DFT results

HSE06 run on hexagonal CaCdOS [P6₃mc] finished: lowest optical phonon at the zone centre (negative if imaginary) = 51.24 cm⁻¹
r²SCAN run on InVO4 [Pnc2] finished: lowest optical phonon at the zone centre (negative if imaginary) = 122.1 cm⁻¹, mean lattice thermal conductivity at 300 K = 5.434 W/(m K), mean lattice thermal conductivity at 300 K with a single isotope of each element = 5.437 W/(m K)
PBEsol run on In3Ga5P2As6 [R3m], at 1 GPa finished: lowest optical phonon at the zone centre (negative if imaginary) = 25.58 cm⁻¹
Stillinger-Weber (force field) run on Cd5S3SeTe [Imm2] finished: lowest optical phonon at the zone centre (negative if imaginary) = 54.11 cm⁻¹
PBEsol run on rhombohedral ZnAlAsS [R3m] finished: lowest optical phonon at the zone centre (negative if imaginary) = 69.77 cm⁻¹, mean lattice thermal conductivity at 300 K = 17.27 W/(m K), lattice thermal conductivity across the c axis at 300 K = 17.33 W/(m K), lattice thermal conductivity along the c axis at 300 K = 17.15 W/(m K), mean lattice thermal conductivity at 300 K with a single isotope of each element = 17.79 W/(m K)
HSE06 run on trigonal strontium magnesium copper silicide (SrMgCu₂Si₂) [P-3m1] finished: lowest optical phonon at the zone centre (negative if imaginary) = 95.47 cm⁻¹
SevenNet-0 (machine-learned potential) run on orthorhombic manganese rhodium boride (Mn₂RhB₂) [Cmmm] (remark: doubtful: it relaxed to a cell whose proportions differ from the given one's by over 8%) finished: lowest optical phonon at the zone centre (negative if imaginary) = 74.24 cm⁻¹
MACE-MPA-0 (machine-learned potential) run on orthorhombic zirconium hafnium nickel silicide (ZrHfNiSi₃) [Amm2] finished: lowest optical phonon at the zone centre (negative if imaginary) = 108.9 cm⁻¹
GAM run on Sc2AlN3 [I4/mmm], +0.75% uniaxial strain along [001] finished: lowest optical phonon at the zone centre (negative if imaginary) = -62.85 cm⁻¹
PBEsol run on BaCrF6 [R-3m], at 12 GPa finished: lowest optical phonon at the zone centre (negative if imaginary) = -92.33 cm⁻¹
r²SCAN run on Pb3Sn2Se4Te [R3m], +6.75% shear strain between [0001] and [1-100] finished: lowest optical phonon at the zone centre (negative if imaginary) = 25.87 cm⁻¹
PBEsol run on tetragonal bismuth tantalum oxide (BiTaO₄) [I4₁/a] finished: lowest optical phonon at the zone centre (negative if imaginary) = 50.45 cm⁻¹, mean electronic relative permittivity = 6.051, long-wavelength refractive index (mean over directions) = 2.460, birefringence (extraordinary less ordinary index) = -0.105
PBEsol run on rhombohedral niobium aluminum carbide (Nb₂AlC) [R-3m], -1.5% biaxial strain in the (0001) plane finished: lowest optical phonon at the zone centre (negative if imaginary) = 169.4 cm⁻¹
PBEsol run on tetragonal titanium zirconium vanadium germanide (Ti₂ZrVGe₂) [P-4m2], -1.5% biaxial strain in the (001) plane finished: lowest optical phonon at the zone centre (negative if imaginary) = 111.6 cm⁻¹
PET-OMat-S (machine-learned potential) run on tetragonal intermetallic Hf₂NbSn [P4/mmm] finished: lowest optical phonon at the zone centre (negative if imaginary) = 95.83 cm⁻¹
LDA run on rhombohedral cadmium lead oxide (CdPbO₃) [R-3], on the lattice of CdSnO3 finished: lowest optical phonon at the zone centre (negative if imaginary) = 89.80 cm⁻¹
PBEsol run on rhombohedral scandium bismuth selenide (Sc₂BiSe) [R-3m], on the lattice of In2BiSe finished: lowest optical phonon at the zone centre (negative if imaginary) = 85.05 cm⁻¹
r²SCAN run on monoclinic lead sulfide (Pb₆S₅) [C2/m], +2% biaxial strain in the (001) plane, other dimensions held finished: lowest optical phonon at the zone centre (negative if imaginary) = -67.39 cm⁻¹
r²SCAN run on monoclinic tungsten aluminum oxide (WAlO₄) [C2/m], -0.5% biaxial strain in the (010) plane finished: lowest optical phonon at the zone centre (negative if imaginary) = 154.0 cm⁻¹
PBEsol run on tetragonal intermetallic Zr₃V₂Zn [P4/mmm] (remark: not the ground state; doubtful) finished: lowest optical phonon at the zone centre (negative if imaginary) = 82.31 cm⁻¹
HSE06 run on monoclinic PbMgSSe [C2/m] finished: lowest optical phonon at the zone centre (negative if imaginary) = 33.03 cm⁻¹
r²SCAN run on monoclinic Pb₄AsSbBr₂ [P2/m] finished: lowest optical phonon at the zone centre (negative if imaginary) = 25.20 cm⁻¹
PBEsol run on monoclinic Ag₂ScGaSe₂Te₂ [C2] finished: lowest optical phonon at the zone centre (negative if imaginary) = 15.16 cm⁻¹
optB88-vdW run on LaNiAl3 [I4mm] finished: lowest optical phonon at the zone centre (negative if imaginary) = 96.27 cm⁻¹
r2SCAN+D3(BJ) run on trigonal lanthanum platinum iodide (LaPtI) [P-3m1], +2.25% biaxial strain in the (0001) plane, other dimensions held finished: lowest optical phonon at the zone centre (negative if imaginary) = 38.68 cm⁻¹
HSE06 run on trigonal rubidium mercury gallium fluoride (RbHgGaF₆) [P312] finished: lowest optical phonon at the zone centre (negative if imaginary) = 48.00 cm⁻¹
PET-OMat-S (machine-learned potential) run on cubic intermetallic W₆PtGa [Pm-3] finished: lowest optical phonon at the zone centre (negative if imaginary) = 87.51 cm⁻¹
r²SCAN run on tetragonal iron cobalt tin germanide (Fe₈Co₂SnGe) [I4/mmm] finished: lowest optical phonon at the zone centre (negative if imaginary) = 98.50 cm⁻¹
WC run on orthorhombic ordered SnSe₀.₆Te₀.₄ [Immm] finished: lowest optical phonon at the zone centre (negative if imaginary) = -40.48 cm⁻¹
MACE-MPA-0+D3(BJ) (machine-learned potential) run on monoclinic CoAsO₄ [C2/m], at 4 GPa finished: lowest optical phonon at the zone centre (negative if imaginary) = 192.6 cm⁻¹
r²SCAN run on ScInZnSe3 [Cmcm], -1% biaxial strain in the (010) plane finished: lowest optical phonon at the zone centre (negative if imaginary) = 10.54 cm⁻¹, mean electronic relative permittivity = 8.927, long-wavelength refractive index (mean over directions) = 2.988
PBEsol run on La2PTe [R-3m] finished: lowest optical phonon at the zone centre (negative if imaginary) = 103.0 cm⁻¹, resistivity from phonons at 300 K (in the basal plane) = 22.35 μΩ cm, resistivity from phonons at 300 K (along c) = 41.86 μΩ cm, electron-phonon coupling constant λ = 0.251, electrons' mean free path at 300 K = 8.739 nm